BeLiO4V (I-4) | r2SCAN, harmonic | lowest optical phonon at Γ (negative if imaginary) by r2SCAN 228 cm⁻¹ | highest phonon at Γ without the LO shift by r2SCAN 890 cm⁻¹ | lowest phonon among the waves that double the cell (negative if imaginary) by r2SCAN 83 cm⁻¹ | most imaginary phonon (negative, or 0 if there is none) by r2SCAN 0 cm⁻¹ | top of the phonon spectrum by r2SCAN 985 cm⁻¹ | mean phonon frequency by r2SCAN 470 cm⁻¹
BaCeO(O2)2 (Pmmm) | HSE06 | calculated least direct gap 2.42 eV | calculated band gap with spin-orbit coupling 2.30 eV
Al3Be2FeO8 (P21/m) | r2SCAN+U | shear modulus 143 GPa | Young's modulus 355 GPa
AuCa16O48Ti15 (P-1) | r2SCANh | density 4.33 g/cm³ | energy above competing phases 23 meV/atom
Ga20O48TiY11 (F222) | PBEsol | calculated least direct gap 0.27 eV
Mn3Ni3Ru2Sc2Zr2 (P-6m2) | r2SCAN | shear modulus 66 GPa | Young's modulus 170 GPa
Ag2CuS4Ta (P-42m) | HSE06 | calculated least direct gap 3.30 eV | calculated band gap with spin-orbit coupling 2.80 eV
Mg2Ir3Si (P63/mmc), (10-11) surface | r2SCAN | surface energy 1.73 J/m2